Calculated properties

Formula & Case & Functional & Remark & Arrhenius activation energy of desorption of the gaseous product (250 °C) [eV] & Log10 of the prefactor of desorption of the gaseous product in s⁻¹ (250 °C) & Log10 of the rate constant of desorption of the gaseous product in s⁻¹ (250 °C) \\
\hline
Cu(111) (clean surface) & reaction [C5HF6O2]* + Ru(tmm)(CO)3 → [C5HF6O2]Ru(tmm)(CO)2* + CO (Ru(tmm)(CO)3 = tricarbonyl(trimethylenemethane)ruthenium) at a full inhibitor layer of hexafluoroacetylacetone (enol) (bound by Hhfac → C5HO2F6* + ½ H2; 2.7 per nm²), lateral cell area 1.48 nm², under 10 Pa of gas & transition-state theory on r2SCAN+rVV10 & not checked against measurements; the separated products may be too high; with estimated vibrations & 0.23 & 14.0 & 11.9 \\